According to r2SCAN+rVV10, the reaction SiH4(g) + Cl* → H* + SiH3Cl(g) (exchange with a surface group; the two bonds swap partners) at a surface Si atom on Cl-terminated Si(111) (A = 1.15 nm² per surface cell) (remark: not checked against measurements) has an adsorption energy before reaction (negative if bound) of -0.14 eV, a reaction energy (from the separated reactants to the separated products) of -0.04 eV, a reaction energy (from the separated reactants to the adsorbed products, before desorption) of -0.26 eV and a desorption energy of the gaseous product of 0.22 eV. According to RPBE//r2SCAN+rVV10, the etch step (*O)2Si(OH)2 + HCl(g) → (*O)2SiCl(OH) + H2O(g) (HCl replacing OH) on α-quartz SiO2(0001) with 9.7 geminal silanols per nm² (1.44 nm² cell) (remark: not checked against measurements) has an adsorption energy before reaction (negative if bound) of -0.02 eV, a reaction energy (from the separated reactants to the separated products) of 0.48 eV, a reaction energy (from the separated reactants to the adsorbed products, before desorption) of 0.25 eV and a desorption energy of the gaseous product of 0.23 eV.